low-density a-InGaZnO4 model with ρ = 5.24 g·cm⁻³, O atom (bonded to 2 In and 1 Zn; 2.88 Å from the defect) at interstitial H (charge -1; as H on metal; nearest metals In at 1.8 Å, In at 2.9 Å, Zn at 3.3 Å, In at 3.4 Å and Zn at 3.5 Å) by LAK on r2SCAN geometries (remark: such values missed their lab check; a learned potential made the glass; usually not the lowest form at this charge) -> ¹⁷O quadrupole coupling constant (C_Q) 3.83 MHz